Simulation summary

* Nb3Mo3RuRh (Pmm2): PET-OMat-S (machine-learned potential) (remark: without LO-TO splitting) maximum zone-center phonon frequency (no LO-TO splitting) 320 1/cm
* RbInSe (No. 63): MACE-MPA-0 (machine-learned potential) (remark: without LO-TO splitting) maximum zone-center phonon frequency (no LO-TO splitting) 162 1/cm
* Cu₃PS₄ (No. 215): DFT-PBEsol formation energy per atom -0.30 eV/atom
* Sr₂BiSbO₆ (No. 148), at 8 gigapascals: DFT-r2SCAN lowest optical-branch frequency at the BZ center (negative for an imaginary mode) 66.38 1/cm, average high-frequency dielectric constant 4.544, long-wavelength index of refraction (isotropic average) 2.132, birefringence n∥ − n⊥ relative to the optic axis -0.086
* Pb₃Sn₂SeTe₄ (No. 166), under biaxial strain of -0.8% in the (112̄0) plane: DFT-HSE06 calculated direct gap Eg,dir 0.632 eV, strain-induced change in total energy 1.196 meV/atom, mean biaxial stress (tension positive) -0.747 GPa
* AgInSeS (I212121): DFT (LDA) highest phonon frequency at q = 0 for the cell used in the calculation 308.8 1/cm
* Ti₂MoRu (No. 123): DFT-r2SCAN formation energy per atom -0.45 eV/atom
* CaLaPd₂As₂ (No. 164): vdW-DF-cx calculated energy gap 0.00 eV
* CaSn₂Se₃ (No. 71), sheared by +1.5% between the [001] and [010] axes: DFT-r2SCAN (remark: doubtful) long-wavelength index of refraction (isotropic average) 3.976
* BaPtZn (P63/mmc), +1% uniaxial strain along [11-20]: DFT-PBEsol density of states within about 0.2 eV of the Fermi energy 0.458 states/eV per atom, strain-induced change in total energy 0.305 meV/atom, uniaxial stress σ (positive in tension) 0.433 GPa
* BeZnSeTe (No. 160): TASK calculated energy gap 2.75 eV
* W3VSi2C6 (P3m1): DFT-HSE06 V/N 11.6 Å³/atom